Calculated properties

- amorphous InGaZnO4 (a-InGaZnO4), Zn atom (bonded to 5 O; 2.60 Å from the defect) at interstitial H (charge +1; as a hydroxyl; nearest metals In at 2.4 Å, Zn at 2.5 Å, Zn at 2.6 Å, In at 2.6 Å and Ga at 2.7 Å): HSE06 on r2SCAN geometries (remark: such values missed their lab check; a learned potential made the glass) QCC C_Q for Zn-67 27.5 MHz